crystal  system  functional  remark  result
complex of one oxygen vacancy and 2 hydrogen atoms near the interface of amorphous Al$_{2}$O$_{3}$ on single-layer WSe$_{2}$  1.7 Å into the amorphous Al2O3 from interface 1  HISS  one site in one model; one charge is only metastable; the passivant doesn't stay bonded at the defect; a nearby site is lower; a lower state of another sort isn't counted; includes a wider rearrangement of the stack; an unsure charge correction; the same calculation in HSE06 missed its lab check  transition level above valence band of monolayer WSe2 (+4/+2) -0.16 eV
W vacancy near the amorphous HfO$_{2}$/monolayer WSe$_{2}$ interface  3.2 Å into the monolayer WSe2 from interface 1, at a site bonded to 6 Se  HSE06+D3(BJ)  one site in one model; a metastable level; the carrier is trapped on other atoms nearby; the defect moves or rebonds away from this site; this method missed its lab check  transition level above valence band of monolayer WSe2 (+1/0) 0.76 eV; transition level below conduction band of monolayer WSe2 (+1/0) 0.99 eV; transition level above valence band of amorphous HfO2 (+1/0) 3.11 eV; transition level below conduction band of amorphous HfO2 (+1/0) 2.44 eV; transition level above valence band of monolayer WSe2 (0/-1) 0.50 eV; transition level below conduction band of monolayer WSe2 (0/-1) 1.25 eV